compound; case; method; remark; log10 of the rate constant of crossing the barrier in s⁻¹ (from the adsorbed state, 300 °C); log10 of the rate constant of crossing the barrier in s⁻¹ (from the adsorbed state, 400 °C)
α-cristobalite SiO₂(101) at a hydroxyl coverage of 4.9 nm⁻² (one OH per silanol Si); "reaction O-SiH(OH)2* + H2O → O-Si(OH)3* + H2 (co-reactant's ligand exchange; following O-H* + SiH(NMe2)3 → O-SiH(NMe2)2* + HNMe2 and then O-SiH(NMe2)2* + H2O → O-SiH(NMe2)(OH)* + HNMe2 and then O-SiH(NMe2)(OH)* + H2O → O-SiH(OH)2* + HNMe2; the grafted Si is bonded to one O of the surface), cell area 1.63 nm²"; transition-state theory on RPBE//r²SCAN+rVV10; "r2SCAN+rVV10 missed its lab check on barriers; a higher saddle may lie on the way"; -1.7; 0.4